Relaxed structures from a DFT study of CH3N(CH)CH3 adsorbed on Al/Ru-terminated RuAl(110)

They can include metastable forms and reference structures, such as a clean host or a free molecule. Learned potentials proposed many of the starting structures, and made any amorphous part.

A slab (Al32C3H7NRu32), relaxed in rev-vdW-DF2 with the first 32 atoms held:
75
Lattice="10.3674 0 0 -3.4558 9.7744 0 0 0 25" pbc="T T F"
Ru 0.864 1.222 6
Al 3.456 1.222 6
Ru 6.048 1.222 6
Al 8.639 1.222 6
Al 0 3.665 6
Ru 2.592 3.665 6
Al 5.184 3.665 6
Ru 7.776 3.665 6
Ru -0.864 6.109 6
Al 1.728 6.109 6
Ru 4.32 6.109 6
Al 6.912 6.109 6
Al -1.728 8.553 6
Ru 0.864 8.553 6
Al 3.456 8.553 6
Ru 6.048 8.553 6
Al 0 0 8.116
Ru 2.592 0 8.116
Al 5.184 0 8.116
Ru 7.776 0 8.116
Ru -0.864 2.444 8.116
Al 1.728 2.444 8.116
Ru 4.32 2.444 8.116
Al 6.912 2.444 8.116
Al -1.728 4.887 8.116
Ru 0.864 4.887 8.116
Al 3.456 4.887 8.116
Ru 6.048 4.887 8.116
Ru -2.592 7.331 8.116
Al 0 7.331 8.116
Ru 2.592 7.331 8.116
Al 5.184 7.331 8.116
Ru 0.865 1.214 10.204
Ru 6.042 1.222 10.206
Al 8.636 1.227 10.213
Al 5.182 3.642 10.245
Al -0.005 3.67 10.202
Ru 2.604 3.658 10.209
Ru 7.77 3.675 10.21
Ru -0.855 6.115 10.213
Al 1.739 6.108 10.212
Ru 4.334 6.099 10.208
Al 6.92 6.119 10.229
Al -1.733 8.546 10.18
Al 3.463 8.543 10.202
Ru 0.853 8.552 10.217
Ru 6.046 8.556 10.209
Al 3.453 1.216 10.264
Al 1.681 2.467 12.242
Al 6.896 2.443 12.317
Ru 9.481 2.479 12.297
Ru 0.848 4.897 12.293
Al 3.453 4.862 12.344
Ru 6.042 4.89 12.312
Al 8.612 4.939 12.349
Al 0.049 7.336 12.348
Ru 2.641 7.308 12.297
Al 5.237 7.326 12.345
Ru -2.534 7.427 12.309
Al 1.79 9.732 12.252
Ru 4.33 9.763 12.299
Al 10.338 0.05 12.353
Ru 2.548 0.002 12.459
Ru 4.295 2.379 12.489
C 3.851 0.77 13.853
H 4.555 0.077 14.371
N 3.828 2.01 14.607
H 1.709 2.086 14.685
H 5.883 1.828 15.085
C 2.575 2.406 15.278
H 2.55 3.498 15.405
C 4.958 2.191 15.546
H 5.067 3.262 15.767
H 2.519 1.912 16.264
H 4.762 1.641 16.484

A slab (Al32C3H7NRu32), relaxed in rev-vdW-DF2 with the first 32 atoms held:
75
Lattice="10.3674 0 0 -3.4558 9.7744 0 0 0 25" pbc="T T F"
Ru 0.864 1.222 6
Al 3.456 1.222 6
Ru 6.048 1.222 6
Al 8.639 1.222 6
Al 0 3.665 6
Ru 2.592 3.665 6
Al 5.184 3.665 6
Ru 7.776 3.665 6
Ru -0.864 6.109 6
Al 1.728 6.109 6
Ru 4.32 6.109 6
Al 6.912 6.109 6
Al -1.728 8.553 6
Ru 0.864 8.553 6
Al 3.456 8.553 6
Ru 6.048 8.553 6
Al 0 0 8.116
Ru 2.592 0 8.116
Al 5.184 0 8.116
Ru 7.776 0 8.116
Ru -0.864 2.444 8.116
Al 1.728 2.444 8.116
Ru 4.32 2.444 8.116
Al 6.912 2.444 8.116
Al -1.728 4.887 8.116
Ru 0.864 4.887 8.116
Al 3.456 4.887 8.116
Ru 6.048 4.887 8.116
Ru -2.592 7.331 8.116
Al 0 7.331 8.116
Ru 2.592 7.331 8.116
Al 5.184 7.331 8.116
Ru 0.846 1.203 10.248
Al 3.454 1.227 10.204
Ru 6.055 1.224 10.209
Al 0.014 3.672 10.18
Ru 2.593 3.667 10.203
Al 5.176 3.671 10.211
Ru 7.776 3.658 10.209
Ru -0.866 6.107 10.203
Al 1.726 6.11 10.229
Ru 4.318 6.107 10.203
Al 6.906 6.109 10.204
Al -1.721 8.548 10.201
Al 3.454 8.537 10.18
Ru 0.865 8.555 10.203
Ru 6.059 8.576 10.248
Al 8.638 1.223 10.257
Al 5.188 0.025 12.338
Al 1.737 2.426 12.295
Ru 4.305 2.457 12.301
Al 6.855 2.484 12.292
Ru 0.825 4.832 12.306
Al 3.42 4.912 12.346
Ru 6.03 4.897 12.301
Al 8.617 4.875 12.338
Ru -2.545 7.298 12.282
Al 0.05 7.295 12.339
Al 5.203 7.328 12.295
Ru 2.631 7.386 12.306
Ru -0.818 9.741 12.282
Ru 7.764 0.032 12.406
Ru 9.47 2.444 12.406
Al -3.379 9.721 12.496
C 8.842 1.079 13.835
N 9.944 0.3 14.495
H 8.198 1.534 14.621
H 0.784 2.023 14.778
H 5.265 8.362 14.778
C 0.449 1.145 15.343
C 5.983 8.97 15.343
H 1.325 0.559 15.66
H 6.827 8.338 15.658
H -0.11 1.488 16.232
H 5.474 9.382 16.232

A slab (Al32C3H7NRu32), relaxed in rev-vdW-DF2 with the first 32 atoms held:
75
Lattice="10.3674 0 0 -3.4558 9.7744 0 0 0 25" pbc="T T F"
Ru 0.864 1.222 6
Al 3.456 1.222 6
Ru 6.048 1.222 6
Al 8.639 1.222 6
Al 0 3.665 6
Ru 2.592 3.665 6
Al 5.184 3.665 6
Ru 7.776 3.665 6
Ru -0.864 6.109 6
Al 1.728 6.109 6
Ru 4.32 6.109 6
Al 6.912 6.109 6
Al -1.728 8.553 6
Ru 0.864 8.553 6
Al 3.456 8.553 6
Ru 6.048 8.553 6
Al 0 0 8.116
Ru 2.592 0 8.116
Al 5.184 0 8.116
Ru 7.776 0 8.116
Ru -0.864 2.444 8.116
Al 1.728 2.444 8.116
Ru 4.32 2.444 8.116
Al 6.912 2.444 8.116
Al -1.728 4.887 8.116
Ru 0.864 4.887 8.116
Al 3.456 4.887 8.116
Ru 6.048 4.887 8.116
Ru -2.592 7.331 8.116
Al 0 7.331 8.116
Ru 2.592 7.331 8.116
Al 5.184 7.331 8.116
Ru 0.88 1.21 10.209
Al 3.468 1.24 10.218
Ru 6.061 1.213 10.209
Al 8.651 1.24 10.214
Al -0.014 3.648 10.206
Al 5.168 3.644 10.202
Ru 2.579 3.676 10.206
Ru 7.756 3.678 10.21
Ru -0.853 6.101 10.22
Al 1.74 6.128 10.216
Ru 4.338 6.096 10.215
Al 6.93 6.135 10.227
Al -1.744 8.536 10.22
Al 3.441 8.535 10.209
Ru 0.844 8.566 10.215
Ru 6.033 8.557 10.216
Al 5.176 0.004 12.34
Al 10.349 0.011 12.314
Al 1.742 2.427 12.327
Al 6.927 2.438 12.342
Ru -0.857 2.461 12.318
Ru 4.333 2.459 12.325
Ru 0.863 4.86 12.282
Al 3.438 4.895 12.341
Ru 6.02 4.856 12.267
Al 8.617 4.904 12.33
Al 0.015 7.308 12.34
Ru 2.605 7.339 12.322
Al 5.207 7.324 12.345
Ru -0.85 9.77 12.292
Ru 4.302 9.772 12.284
Ru -2.572 7.367 12.477
H -0.921 9.369 14.423
C -2.569 7.28 14.473
H 7.346 6.367 14.893
H 1.126 0.385 15.229
C -1.57 9.367 15.33
N -2.188 8.06 15.486
H -0.93 9.583 16.198
H 7.42 6.718 16.912
C -2.467 7.702 16.878
H 7.23 8.448 17.334
H -1.532 7.673 17.458

A slab (Al32C3H7NRu32), relaxed in rev-vdW-DF2 with the first 32 atoms held:
75
Lattice="10.3674 0 0 -3.4558 9.7744 0 0 0 25" pbc="T T F"
Ru 0.864 1.222 6
Al 3.456 1.222 6
Ru 6.048 1.222 6
Al 8.639 1.222 6
Al 0 3.665 6
Ru 2.592 3.665 6
Al 5.184 3.665 6
Ru 7.776 3.665 6
Ru -0.864 6.109 6
Al 1.728 6.109 6
Ru 4.32 6.109 6
Al 6.912 6.109 6
Al -1.728 8.553 6
Ru 0.864 8.553 6
Al 3.456 8.553 6
Ru 6.048 8.553 6
Al 0 0 8.116
Ru 2.592 0 8.116
Al 5.184 0 8.116
Ru 7.776 0 8.116
Ru -0.864 2.444 8.116
Al 1.728 2.444 8.116
Ru 4.32 2.444 8.116
Al 6.912 2.444 8.116
Al -1.728 4.887 8.116
Ru 0.864 4.887 8.116
Al 3.456 4.887 8.116
Ru 6.048 4.887 8.116
Ru -2.592 7.331 8.116
Al 0 7.331 8.116
Ru 2.592 7.331 8.116
Al 5.184 7.331 8.116
Ru 0.85 1.23 10.206
Al 3.443 1.204 10.218
Ru 6.029 1.236 10.215
Al 8.626 1.204 10.216
Al 0.012 3.684 10.205
Ru 2.608 3.654 10.209
Al 5.194 3.686 10.22
Ru 7.786 3.657 10.22
Ru -0.882 6.123 10.21
Al 1.716 6.092 10.214
Ru 4.311 6.122 10.216
Al 6.893 6.083 10.227
Ru 0.876 8.543 10.21
Ru 6.065 8.54 10.215
Al -1.713 8.575 10.203
Al 3.468 8.572 10.209
Al 5.178 0.004 12.34
Al 10.355 0.012 12.341
Al 1.75 2.435 12.326
Ru 4.331 2.431 12.292
Al 6.939 2.437 12.341
Ru -0.837 2.453 12.281
Ru 0.851 4.874 12.318
Al 3.441 4.9 12.312
Al 8.618 4.901 12.327
Al 0.011 7.318 12.342
Ru 2.59 7.346 12.284
Al 5.198 7.311 12.347
Ru -2.571 7.365 12.268
Ru -0.873 9.756 12.325
Ru 4.317 9.759 12.322
Ru 6.02 4.857 12.477
H 4.659 2.627 14.428
C 6.136 4.853 14.472
H 6.873 5.556 14.892
H 3.479 3.747 15.211
C 4.459 3.258 15.327
N 5.523 4.238 15.485
H 4.435 2.592 16.202
C 5.805 4.586 16.879
H 6.598 5.34 16.913
H 6.125 3.693 17.436
H 4.9 4.993 17.359
